DFT (r2SCAN) run on La4Ni13Br (space group R-3m, #166) finished: G = 21 GPa, E = 56 GPa
DFT (r2SCAN) run on Hf2ZrPbB5 (space group P-6m2, #187) finished: G = 101 GPa, E = 239 GPa
DFT (r2SCAN) run on LiAg16Hg6RuSi8O32 (space group P1, #1) finished: G = 20 GPa, E = 55 GPa
DFT (r2SCAN) run on AcW2Si2C (space group P4/mmm, #123) finished: G = 122 GPa, E = 295 GPa